Simulation summary

crystal  system  method  remark  energy of the transition state relative to the gas-phase reactant [eV]
the reaction Mo(CH2CHCH2)Cp(CO)2* → MoCp(CO)2* + CH2CHCH2* on Mo(321) precovered with 10.8 NH per nm²  1.67 nm² cell  r²SCAN+rVV10//rev-vdW-DF2  the same calculation in rev-vdW-DF2 missed its lab check on clean surfaces' barriers; only an estimate, as no saddle converged  0.43
dissociation of adsorbed CH3OH into adsorbed CH3O and H on CO-precovered Rh(211) (9.4 CO per nm²)  simulation cell of 1.07 nm² in the surface plane  rev-vdW-DF2  this method missed its lab check on clean surfaces' barriers; the layer rearranges into a higher form than its reference, and a lower one may exist; any barrier to entering the layer is left out  0.13
reaction HI* → H* + I* on Ru(0001) precovered with 1.9 (EtCp) per nm²  simulation cell of 1.59 nm² in the surface plane  rev-vdW-DF2  this method missed its lab check on clean surfaces' barriers; any barrier to entering the layer is left out  -0.55
dissociation of adsorbed SiH4 into adsorbed SiH3 and H on Cl-covered, Si-terminated tetragonal MoSi2(112) (4.8 Cl nm⁻²)  simulation cell of 1.24 nm² in the surface plane  RPBE//rev-vdW-DF2  the saddle has no imaginary mode on a rigid slab; any barrier to entering the layer is left out  0.92
reaction Ni(iPr-dad)2* → Ni(iPr-dad)* + iPr-dad* on Ni/Si-terminated NiSi(111) precovered with 2.6 H per nm²  1.54 nm² cell, iPr-dad: 1,4-diisopropyl-1,4-diazabutadiene  optB88-vdW//rev-vdW-DF2  the same calculation in rev-vdW-DF2 missed its lab check on clean surfaces' barriers; the layer rearranges into a higher form than its reference, and a lower one may exist; any barrier to entering the layer is left out; DFT didn't follow the whole path; the saddle is mainly another motion than the bond's breaking  -0.57
reaction CoCp2* → Co(Cp)* + (Cp)* on Co/Si-terminated CoSi(100) precovered with 6.4 Cl per nm²  simulation cell of 1.56 nm² in the surface plane  RPBE//rev-vdW-DF2  any barrier to entering the layer is left out; DFT didn't follow the whole path  1.97
reaction Ru(EtCp)2* → Ru(cyclo[C(CHCH3)CHCHCHCH])(EtCp)* + H* on Al-terminated RuAl(100) precovered with 2.5 CH3 per nm²  simulation cell of 1.61 nm² in the surface plane  r²SCAN+rVV10//rev-vdW-DF2  the same calculation in rev-vdW-DF2 missed its lab check on clean surfaces' barriers; any barrier to entering the layer is left out  0.22
CH3CH(CH3)OH(a) → CH3C(CH3)OH(a) + H(a) on Ir(111) precovered with 1.9 hexafluoroacetylacetonato ligands/nm²  1.61 nm² cell, hfac: hexafluoroacetylacetonate  optB88-vdW//rev-vdW-DF2  the same calculation in rev-vdW-DF2 missed its lab check on clean surfaces' barriers; the barrier may be too low, as DFT didn't follow the whole path; any barrier to entering the layer is left out  -0.58
dissociation of adsorbed WOCl4 into adsorbed WOCl3 and Cl on W-covered, Si-terminated tetragonal WSi2(112) (18.5 W nm⁻²)  simulation cell of 1.24 nm² in the surface plane  optB88-vdW//rev-vdW-DF2  the same calculation in rev-vdW-DF2 missed its lab check on clean surfaces' barriers; the layer is metastable; further bonds break past the saddle  -7.19